Q: What does PBEsol give for a monazite-type PbSeO4(001) slab (7.0 Å film)?
A: The surface energy σ is 0.24 J/m^2.

Task: estimate the LDA result for a SrIn2I4(100) slab (C2/m, monoclinic) (6.1 Å film) (remark: doubtful: it includes the strain energy of another functional's geometry).
Answer: surface energy σ 0.10 J/m^2

Q: What does r2SCAN give for an ordered Cd0.25Hg0.5Zn0.25S(100) slab (I-42m, tetragonal) (11.5 Å film)?
A: The surface energy σ is 0.69 J/m^2.

Task: estimate the PBEsol result for a Rh2NiAl4(0001) slab (R-3m, rhombohedral) (13.3 Å film).
Answer: surface energy σ 1.64 J/m^2

Q: What does PET-OMat-S (machine-learned potential) give for a Pd2CuAl3(11-20) slab (P-3m1, trigonal) (8.5 Å film)?
A: The surface energy σ is 1.04 J/m^2.

Q: What does PBEsol give for a KZn4P3(11-20) slab (R-3m, rhombohedral) (10.0 Å film)?
A: The surface energy σ is 0.55 J/m^2.

Q: What does MACE-MPA-0+D3(BJ) (machine-learned potential) give for the (10-11) surface of GaSiO3 (P-31m) (10.1 Å film)?
A: The surface energy σ is 1.22 J/m^2.

Task: estimate the PBEsol result for a Mg3Y3IrZn2(10-10) slab (P-62m, hexagonal) (12.3 Å film).
Answer: surface energy σ 1.17 J/m^2